Computed values

chlorine substituting for oxygen in amorphous InGaZnO4, n-type limit (E_F at the CBM), chemical potentials set by ½Cl2 and ½O2, original first shell of the O site: Zn at 1.91 Å, In at 2.16, 2.16 and 2.29 Å | r2SCAN (remark: a learned potential made the glass; not checked against measurements; one site in one model; in a larger cell the conduction band may take its electrons) | formation energy at charge -1 4.69 eV
InMe3 adsorbed on dried amorphous SiO2, with strained, exposed Si and 1.4 free OH per nm², coverage 0.69 per nm², reacted: split into InC2H6 (on O) and CH3 (on Si), 1 In-C bond opened | r²SCAN+rVV10 (remark: this method missed its lab check; one small patch, and a learned potential made the glass; the surface is metastable, as it has a lower form; other products may be lower) | reactive chemisorption energy, gas-phase reference (negative = exothermic) -3.18 eV